First-principles data

| crystal | space group | system | functional | remark | result |
|---|---|---|---|---|---|
| Mn-Fe compound MnFe6 | C2/m | - | BLYP | - | mean density of states in a window of roughly ±0.2 eV centred on EF 0.991 states/eV per atom; spin polarization P close to the Fermi level 47.74 %; maximum local spin moment 2.175 μ_B |
| Ba-I | - | substitutional lanthanum, 1 in 32 | r²SCAN | doubtful: it includes the strain energy of another functional's geometry | substitution energy E_sub 0.66 eV |
| manganese selenide (MnSe) | Fm-3m | (0 0 1) face, 12.8 Å film | r²SCAN | doubtful: it includes the strain energy of another functional's geometry | surface formation energy 0.17 J/m² |
| fcc Cu | - | substitutional tungsten, 1 in 27 | PW91 | - | mean density of states in a window of roughly ±0.4 eV centred on EF 0.469 states/eV per atom |
| Zr-W-Mo-Al compound Zr2WMoAl12 | Pmmm | - | EAM (force field) | doubtful: it relaxed to a cell whose proportions differ from the given one's by over 8% | V/N 17.5 Å3/atom |
| HgIn2S4 thiospinel | - | - | PBE | - | CBM effective mass 0.05 m_0 |
| platinum palladium silicide (PtPdSi2) | P21/m | (0 1 0) face, 5.3 Å film | PET-OMat-S (machine-learned potential) | - | surface formation energy 1.29 J/m² |
| Ga2 Se1 Te1 | P3m1 | free-standing 2D crystal, 4 layers | PBE+D3(BJ) | doubtful | CBM depth below vacuum 4.99 eV |